1. amorphous GeSe, reaction Ge-Ge + H2S → Ge-SH + H-Ge of one molecule with one Ge-Ge bond, at one 2.59 Å bond picked for a low transition state, with the attacked Ge bonded to 3 Se and 1 Ge, and the leaving Ge to 2 Se and 2 Ge at angles of 95°, 100° and 168° to the bond: PBE0-D3(BJ) on r2SCAN+rVV10 geometries (remark: a learned potential made the glass) theoretical E_LUMO − E_HOMO at Γ for the starting cell without the molecule 1.92 eV, theoretical Eg (supercell, Γ, pre-reaction complex) 1.80 eV, theoretical Eg(Γ) of the product cell 1.86 eV
2. atomic C on the ferromagnetic Co(0001) surface, 2.1 C atoms/nm², most stable site: rev-vdW-DF2 ν_min(C) (lowest of 3 modes, fixed host) 479 cm^-1, middle of three vibrational eigenfrequencies with only the C atom free to move 484 cm^-1, highest of three vibrational eigenfrequencies with only the C atom free to move 583 cm^-1
3. wurtzite GaN, Os-on-Ga substitution (Os_{Ga}), charge +2, spin 1/2, about Cs symmetry, nucleus: Ga with 4 N at 1.92 to 2.01 Å, 3.19 Å from the atom with the most spin: r2SCAN on HSE06 geometries CQ(⁶⁹Ga) 21.2 MHz, site spin magnetisation (Voronoi-cell integration) -0.001 electrons
4. m-HfO2, W at an interstitial site (W_{i}), net spin moment: 1 μB for charge +3, 0 μB for charge +2: r2SCAN meta-GGA (remark: such barriers missed their lab check, and real ones can be far lower) electron capture barrier Eb (classical, CCD, initial charge state q = +3) 0.71 eV, non-radiative electron-capture barrier by Marcus theory, starting from charge state +3 0.57 eV
5. Mn substituting for Ni at the Σ3 (111)[1-10] symmetric tilt grain boundary in fluorite NiSi2, most stable site, one solute atom per 0.88 nm²: r2SCAN meta-GGA shortest Mn–Si interatomic distance involving the solute 2.40 Å, Q_Bader(Mn solute) 0.13 e, Hirshfeld-projected local moment on the Mn impurity atom 2.46 Bohr magnetons, Voronoi volume of the Mn solute 14.8 Å³
6. amorphous SiO2 with 4.1 OH per nm², band of the O-H stretch of weakly hydrogen-bonded OH bonded to Si (2 modes per cell) at the reacting site before the step O-H* + O-MoOCl3* → (O)2MoOCl2* + HCl (earlier: MoOCl4 binds at O-H and loses Cl as HCl), 1.5 nm² cell: DFT (PBEsol) (remark: not checked against measurements; one small patch, and a learned potential made the glass; rough, from few k-points) integrated IR absorption intensity per cell, summed over both in-plane polarisations 800 km/mol
7. α-Al2O3 [R-3c], Ru on Al's site, charge +1, spin 1, about C1 symmetry, nucleus: Al with 6 O at 1.83 to 2.02 Å, 2.85 Å from the atom with the most spin: DD-PBE0 on HSE06 geometries ²⁷Al CQ -2.75 MHz, site spin magnetisation (Voronoi-cell integration) 0.003 electrons
8. Ru substituting for Cu at the Σ5 (310)[001] symmetric tilt grain boundary in fcc Cu, one Ru atom per 0.20 nm² of boundary, pulled along its normal at 0 K with the lateral lattice held, 40-site bicrystal 3.6 Å across at its narrowest with boundaries 12 Å apart: DFT (PBEsol) (remark: not checked against measurements) segregation-induced change in ideal GB tensile strength relative to the clean GB 16.1 %
9. interstitial O in the near-interface region of the HfO2/GaN(0001) system, 3.3 Å into the GaN from interface 1, the Ga face, (0001), of GaN against HfO2, bonded to 4 Ga at charge +2, bonded to 2 Ga + 1 N at charge 0: HSE06 hybrid DFT (remark: one site in one model; includes a wider rearrangement of the stack; the defect moves or rebonds away from this site; this method missed its lab check; includes rebonding) mass-weighted atomic displacement on charge capture or emission, ΔQ (+1/0) 11.9 amu^½ Å
10. amorphous GeO2 network, reaction Ge-O + HBr → Ge-Br + H-O of one molecule with one Ge-O bond, attack on Ge bonded to 4 O, cleaving one typical 1.74 Å bond to O that bridges 2 Ge at 127°: r2SCAN on r2SCAN+rVV10 geometries (remark: barely checked against measurements; a learned potential made the glass; probably about 0.2 eV too low, to judge by coupled cluster on molecules; the attacked bond doesn't fully break; a higher saddle may lie on the way) E(TS) − E(free molecule) − E(empty glass) 0.96 eV, reaction barrier measured from the molecule's most stable state beside the bond 1.18 eV
11. TiSi2 [Fddd], added P atom, having taken the site of one Si, which it pushed off, with a the shortest axis and c the longest: DFT (PBEsol) (remark: not checked against measurements; a lower pair with a displaced host atom isn't counted; a host atom left its site as it relaxed; probably only metastable against splitting into two defects) formation energy above that of the most favorable P site, at the Ti-rich extreme where the formation energy of a native defect falls to zero 3.51 eV, formation energy above that of the most favorable P site, at the Si-rich extreme where the formation energy of a native defect falls to zero 1.75 eV, defect formation energy relative to the lowest-energy P site, with chemical potentials halfway between their extremes 2.63 eV
12. polar Pca2₁ Hf0.5Zr0.5O2 with cation-site fractions of 6.25% Ga and 6.25% P, relaxed lattice parameters and positions (zero stress), one Hf14Zr14Ga2P2O64 SQS, no configurational averaging: HSE06 hybrid DFT average low-frequency dielectric constant at constant strain 23.5, εaa(0) at fixed strain, a being the long axis 19.6, ε22(0), electronic plus ionic, at fixed strain 23.4, low-frequency dielectric constant along [001], the polar axis, at constant strain 27.6